Computed values

DFT (r2SCAN) gives TiIrP (space group P21/m) a volume-normalized absorption cross section of a small nanosphere in water (400–700 nm) of 11 μm²/μm³ and a volume-normalized absorption cross section of a small nanosphere in water (700–1350 nm) of 3.2 μm²/μm³. DFT (r2SCAN) predicts that Ag3Ga4 (space group P-1) has a hyperbolic bandwidth of 0.00 eV and an average interband contribution to Im(ε) in the 800–2500 nm range of 65. r2SCAN+rVV10 shifted to the HSE06 gap gives KSnSe3 (space group P-1) an index of refraction at 589 nm along a principal axis tilted 8° from b of 2.47, a refractive index for 589 nm light polarised at an angle of 22° to the a-axis of 2.89 and a refractive index (589 nm, nearly ⊥ ab plane) of 3.22. DFT (r2SCAN) gives TiMoAs2 (space group P-3m1) a mean Bader atomic volume of titanium of 10.4 Å3, a mean Bader atomic volume of molybdenum of 14.8 Å3 and a mean Bader atomic volume of arsenic of 20.3 Å3. DFT (r2SCAN) gives Ba2Au2Sn (space group C2/c) an ε_2^inter(3 eV) of 6.2 and an ε_2^inter(5 eV) of 6.8. In the lab, KH2PO4 (I-42d) shows a band gap of 6.95 eV (298 K). DFT (r2SCAN) predicts that KH2PO4 (space group P21) has a calculated E_g of 6.14 eV. DFT (r2SCAN) gives Hf8C4N (space group R-3m) an ε_2^inter(3 eV) of 9.3 and an ε_2^inter(5 eV) of 7.3. r2SCAN+U predicts that CdNi(TeO3)2 (space group P1) has a paramagnetic Curie temperature θ_p of -7.0 K. r2SCAN+U gives LaMo2O6 (space group P21) a B/G of 2.84, a longitudinal sound velocity v_L of 5.85 km s⁻¹, a sound velocity v_T (shear mode) of 2.87 km s⁻¹, an average elastic wave velocity v_m of 3.22 km s⁻¹, a characteristic Debye temperature Θ of 398 K and a theoretical minimum κ_L of 1.1 W/m-K. DFT (r2SCAN) predicts that Sc7Sn3C2 (space group Cmmm) has a volume-normalized absorption cross section of a small nanosphere in water (400–700 nm) of 12 μm²/μm³ and a volume-normalized absorption cross section of a small nanosphere in water (700–1350 nm) of 4.0 μm²/μm³. DFT (r2SCAN) predicts that Sc5Co2Sb (space group I4/mcm) has a modulus of the Co atomic spin moment with SO coupling of 0.97 μ_B and a total spin moment M_spin with spin–orbit coupling (SOC) of 0.14 μB per formula unit. r2SCAN+rVV10 gives Cs4AgIBr2 (space group P2/m) a heat of formation of -1.38 eV per atom. r2SCAN+U predicts that orthorhombic potassium manganese fluoride (space group Pnma) has an average partial charge on potassium by Bader partitioning of 0.90 e, an average partial charge on manganese by Bader partitioning of 1.64 e and an average partial charge on fluorine by Bader partitioning of -0.85 e. hybrid DFT (HSE06) predicts that Na2Ni(CO3)(PO4) (space group P1) has a max. abs. magnetic moment per Ni atom (within atomic spheres) of 1.26 μ_B and a max. abs. magnetic moment per O atom (within atomic spheres) of 0.15 μ_B. hybrid DFT (HSE06) predicts that RbPbIF2 (space group Cmcm) has a calculated E_g of 4.23 eV. DFT (r2SCAN) gives VFePt2 (space group P4/mmm) a calculated E_g of 0.00 eV. r2SCAN+rVV10 gives Ba2BiGeS5 (space group Cmc21) a mean Bader atomic volume of barium of 26.2 Å3, a mean Bader atomic volume of bismuth of 23.0 Å3, a mean Bader atomic volume of germanium of 15.9 Å3 and a mean Bader atomic volume of sulfur of 30.0 Å3. r2SCAN+rVV10 predicts that C17H17BrO3 (space group P-1) has a mean atomic volume of 9.2 Å^3/atom. DFT (r2SCAN) gives CsRbNbF6 (space group P-31c) a d_NN(Nb–F) of 1.99 angstrom, a d_NN(Rb–F) of 2.85 angstrom and a d_NN(Cs–F) of 2.96 angstrom. r2SCAN+U predicts that Sr3Fe2TiO9 (space group P4/mmm) has a resistivity–mean free path product along the worst axis of 140 ×10⁻¹⁶ Ω m² and a current spin polarization of 100 %. r2SCAN+SOC predicts that Fe2Pd7Cu2 (space group C2/m) has a magnetocrystalline anisotropy coefficient of 0.21 MJ/m³, a magnetocrystalline anisotropy energy of 0.10 meV per magnetic atom, an anisotropy field B_a of 0.83 T, a magnetic hardness parameter of 0.81, a theoretical limit of the magnetic energy product (BH)_max of 78 kJ/m³ and a spin-only saturation magnetization μ₀M_s of 0.63 T. r2SCAN+rVV10 gives CsK2CeBr8 (space group P2/m) a mean atomic volume of 34.1 Å^3/atom. r2SCAN+rVV10 gives CoNSe (space group C2/m) a mean Bader atomic volume of cobalt of 12.2 Å3, a mean Bader atomic volume of nitrogen of 17.6 Å3 and a mean Bader atomic volume of selenium of 28.8 Å3. DFT (r2SCAN) gives Hf2FeRu (space group P4/mmm) a 450 nm reflectance of 49 %, a 550 nm reflectance of 49 %, a 633 nm reflectance of 49 % and a 650 nm reflectance of 50 %.